DFT results

At the r2SCAN level, ordered Y4Te0.5Se0.5S4 [P-1] shows a density of 4.314 g/cm³, a mean distance to the nearest neighbour of 2.727 Å, a lattice constant a of 6.985 Å, a lattice constant b of 7.946 Å, a lattice constant c of 8.875 Å and a mean distance from Se to its 6 nearest neighbours of 2.907 Å. According to r2SCAN, Co3NiAg2Al6 [I4mm] has a density of 6.476 g/cm³, a mean distance to the nearest neighbour of 2.505 Å, a lattice constant a of 4.046 Å, a lattice constant c of 19.20 Å, a mean distance from Co to its 8 nearest neighbours of 2.460 Å and a mean distance from Ni to its 8 nearest neighbours of 2.481 Å.